Simulation summary

Crystal	Space group	Method	Hubbard-I f-to-conduction-band excitation energy [eV]
CaNd3ON3	No. 123	DFT (PBEsol)	4.7
YbAg	No. 221	DFT (PBEsol)	0.2
YbNiPF	No. 129	DFT (PBEsol)	0.3
PrPt4B	No. 191	DFT (PBEsol)	3.8